Computed values

Sr3SbO(110) surface [Pm-3m] by RPBE → carbon adsorption energy calculated with the RPBE functional 4.09 eV
BaRh2SiAs(010) surface [Cmcm] by RPBE → carbon adsorption energy calculated with the RPBE functional 3.81 eV, ΔE_CH3* (RPBE) 0.88 eV, RPBE adsorption energy of C relative to that of CH3 2.94 eV